Calculated properties

Compound  Symmetry  Case  Functional  Remark  Result
LuIn2Ga  No. 123  +0.8% uniaxial strain along [100]  DFT (PBEsol)  doubtful  strain energy E_s 0.181 meV atom⁻¹
Na4Cl3Br  No. 139  +1.5% biaxial strain in the (100) plane, other dimensions held  MACE-MPA-0+D3(BJ) (machine-learned potential)  -  strain energy E_s 1.888 meV atom⁻¹; average in-plane stress (tensile positive) 0.844 GPa